| compound | space group | system | method | remark | result |
|---|---|---|---|---|---|
| Au3TiMg2 | P4/mmm | - | vdW-DF-C09 | - | net moment 0.14 μB per atom |
| GeCu2O4 | C2/c | F_O center, 1 in 16 | GGA-PBEsol | doubtful: it relaxed to a cell whose proportions differ from the given one's by over 8% | substitution energy -0.67 eV |
| MnAsSe | - | (001) film, about 8 Å thick (on the ordered crystal's own axes) | HISS | - | net moment 0.89 μB per atom |
| CuNi3(010) surface | C2/m | 4.9 Å film | HSE06 | doubtful: it includes the strain energy of another functional's geometry | surface energy 1.50 J/m² |
| ZnCu6O8 | Fm-3m | Al_Zn center, 1 in 4 | r²SCAN | - | substitution energy -3.69 eV |
| manganese tetraborate | Cmcm | - | r²SCAN | - | largest spin moment on one atom 4.562 μB |
| CaZn11 | I41/amd | neutral Zn vacancy (site 1 of 3), 24-atom cell, Ca-rich | GGA-PBEsol | - | defect formation energy 0.62 eV |
| lead zirconate | P21/c | - | LDA | doubtful: it includes the strain energy of another functional's geometry | energy of formation -2.77 eV per atom |
| BiSr4P2 | I-42d | - | GGA-PBEsol | - | density of states within about 0.4 eV of the Fermi level 0.726 states/eV per atom; shear modulus (Hill average) 14.86 GPa; Young's modulus (Hill average) 39.20 GPa; elastic constant C11 67.02 GPa; elastic constant C12 21.59 GPa; elastic constant C13 15.15 GPa |
| famatinite Cu3SbS4 | - | P_Sb center, 1 in 4 | r²SCAN | - | density of states within about 0.4 eV of the Fermi level 0.190 states/eV per atom |
| PtTiS2Se2 | Pm | Li_i⁰ center, 24-atom cell | MS-PBEl | - | calculated widest gap near the Fermi level 0.635 eV; calculated gap between filled and empty levels 0.000 eV |
| VSn3S3Se5 | Pm | - | optPBE-vdW | doubtful: it includes the strain energy of another functional's geometry | energy of formation -0.46 eV per atom |
| Cd6S5Te(100) surface | C2 | 18.9 Å film | PET-MAD-S 1.6 (machine-learned potential) | - | surface energy 0.45 J/m² |
| AlPtCoTi | R3m | Pt_Co⁰ center, 32-atom cell | r²SCAN | - | mean outward shift of the defect site's first shell of neighbours 0.032 Å; largest shift of a host atom 0.039 Å |
| Sr5Ge2Si | I4/mcm | - | optB88-vdW | - | density of states within about 0.4 eV of the Fermi level 0.517 states/eV per atom |
| Zr2Ge | P31m | - | GGA-PBEsol | - | density of states within about 0.4 eV of the Fermi level 0.785 states/eV per atom |